DFT results

Co(0001) with adsorbed CNH / rev-vdW-DF2 (remark: this method missed its lab check) / formation energy relative to CH₄(g), NH₃(g) and H₂(g): 1.76 eV
wurtzite aluminium nitride, aluminum–nitrogen divacancy (V_Al–V_N), charge -1, spin 1/2, about Cs symmetry, nucleus: Al with 3 N at 1.82 to 1.84 Å, 3.37 Å from the atom with the most spin / hybrid DFT (HSE06) (remark: the isotropic part lacks core polarization) / ²⁷Al principal hyperfine constant Aii (smallest in magnitude): 15.5 MHz / aluminum-27 A-tensor principal value ranked second by magnitude: 15.7 MHz / principal ²⁷Al hyperfine coupling of largest magnitude: 46.3 MHz